Calculations on the band of the C-H stretch of CH2 bonded to C and N (the higher in wavenumber of 2 such; one mode per cell) at the reacting site before the step O-Hf(NEtMe)(OH)2* + H2O → O-Hf(OH)3* + HNEtMe (earlier: Hf(NEtMe)4 binds at O-H and loses NEtMe as HNEtMe, then H2O replaces the grafted group's NEtMe with OH, releasing HNEtMe (twice)) on α-cristobalite SiO2(101) with 4.9 single silanols per nm² (1.6 nm² cell) with rev-vdW-DF2 (remark: such values missed their lab check in r2SCAN+rVV10) yield a harmonic wavenumber of 2966 cm-1.